Crystal & Symmetry & Case & Functional & Remark & Result \\
\hline
Y-Ir-Ni-Al compound Y$_3$Ir$_2$NiAl$_3$ & P31m, no. 157 & neutral Al$_\text{i}$, vs. pure elements, 27 atoms/cell & vdW-DF-cx & doubtful: it includes the strain energy of another functional's geometry & formation energy 2.18 eV \\
Mg-Au-Zn compound Mg$_2$Au$_9$Zn & P4/mmm, no. 123 & Hg$_\text{Au}$ (site 1 of 4), 1 out of 18 & r²SCAN+SOC & - & substitution energy E$_{sub}$ 0.47 eV \\
Pd3Pt2Ag3 & Amm2 & - & PET-OMAD-S (machine-learned potential) & - & atomic volume 15.3 Å3/atom \\
Ga$_6$TeSe$_2$S$_3$ & P3m1, no. 156 & Si$_\text{Ga}$ (site 5 of 6), 16.7% Si-doped & rev-vdW-DF2 & - & calculated max. energy gap near E$_F$ 0.653 eV; calculated energy separation between the highest filled and lowest empty states 0.000 eV \\
Ba2CN2Br2 & C2/m & (010) surface, 6.9 Å film & HSE06 hybrid DFT & - & nearest-neighbor distance averaged over all atoms 2.203 angstrom; height difference between the highest and lowest nuclei in the film 5.205 angstrom; minimum interatomic distance 1.226 angstrom \\
C15 GdNi$_2$ & - & neutral O$_\text{i}$, supercell of 24 atoms & GGA-PBEsol & - & near-Fermi-level density of states (DOS, window half-width ≈ 0.4 eV) 0.652 states/eV per atom; spin polarisation near the Fermi level -1.24 %; largest on-site spin moment 6.969 μ_B \\
Sn5Si6Ge & P1 & - & GGA-PBEsol & - & E$_f$ 0.18 eV per atom \\
CaCoSi & P4/nmm & - & GGA-PBEsol & - & E$_f$ -0.58 eV per atom \\